Computed values

| compound | space group | system | theory | remark | result |
|---|---|---|---|---|---|
| α-quartz SiO2 | P3221 | Pt on Si's site, charge 0, spin 1, about C2 symmetry, nucleus: O with 1 Si at 1.62 Å and 1 Pt at 1.87 Å, 1.87 Å from the atom with the most spin, mean of 2 alike | r2SCAN on HSE06 geometries | - | nuclear quadrupole coupling constant of ¹⁷O -5.86 MHz; net spin within the atom's Voronoi cell 0.230 electrons |
| monoclinic hafnium dioxide | - | Si–H complex (Si_Hf–H_i), charge 0, spin 1/2, about C1 symmetry, nucleus: O with 3 Hf at 2.06 to 2.16 Å, 2.85 Å from the atom with the most spin | r2SCAN on HSE06 geometries | this charge is never the stable one | nuclear quadrupole coupling constant of ¹⁷O -0.98 MHz; net spin within the atom's Voronoi cell 0.025 electrons |
| monoclinic InGaZnO4 (IGZO) | P2/m | vacancy–H complex (V_Ga–H_i), Ga and Zn ordered in rows, charge -1, spin 1/2, about C1 symmetry, nucleus: O with 2 Ga at 1.89 to 2.18 Å and 2 Zn at 1.98 to 1.99 Å, 2.55 Å from the atom with the most spin | r2SCAN on HSE06 geometries | this charge is never the stable one; the sign means little, as η is near 1 | nuclear quadrupole coupling constant of ¹⁷O 3.04 MHz |
| bixbyite yttrium(III) oxide | - | Y vacancy (V_Y), charge +2, spin 3/2, on the Y site with 6 O at a mean 2.28 Å, about C2 symmetry, nucleus: O with 1 O at 1.32 Å and 2 Y at 2.57 to 2.62 Å, 3.67 Å from the atom with the most spin, mean of 2 alike | DD-PBE0 on HSE06 geometries | the state is in doubt; the ground state is unsure; the sign means little, as η is near 1 | nuclear quadrupole coupling constant of ¹⁷O 15.1 MHz |
| baddeleyite (zirconium oxide) | - | N–H complex (N_O–H_i), charge +1, spin 1/2, on the O site with 3 Zr at a mean 2.09 Å, about C1 symmetry, nucleus: O with 3 Zr at 2.06 to 2.16 Å, 2.64 Å from the atom with the most spin | r2SCAN on HSE06 geometries | this charge is never the stable one | nuclear quadrupole coupling constant of ¹⁷O -1.29 MHz; net spin within the atom's Voronoi cell 0.091 electrons |
| anatase titania | I41/amd | Fe dopant on a Ti site (Fe_Ti), charge -2, spin 2, about D2d symmetry, nucleus: O with 2 Ti at 1.87 to 1.88 Å and 1 Fe at 2.11 Å, 2.11 Å from the atom with the most spin, mean of 2 alike | r2SCAN on HSE06 geometries | - | nuclear quadrupole coupling constant of ¹⁷O 1.22 MHz; net spin within the atom's Voronoi cell 0.090 electrons |
| beta-gallia | - | Ga vacancy (V_Ga), charge -1, spin 1, on the Ga site with 4 O at a mean 1.84 Å, about C2h symmetry, nucleus: O with 2 Ga at 1.97 to 1.98 Å, with the most spin, mean of 2 alike | r2SCAN on HSE06 geometries | - | nuclear quadrupole coupling constant of ¹⁷O -13.8 MHz; net spin within the atom's Voronoi cell 0.887 electrons |
| c-indium sesquioxide | - | Na dopant on an In site (Na_In), charge -1, spin 1/2, on the In site with 6 O at a mean 2.18 Å, about C1 symmetry, nucleus: O with 4 In at 2.17 to 2.24 Å, 2.68 Å from the atom with the most spin | r2SCAN on HSE06 geometries | this charge is never the stable one | nuclear quadrupole coupling constant of ¹⁷O -1.97 MHz; net spin within the atom's Voronoi cell 0.078 electrons |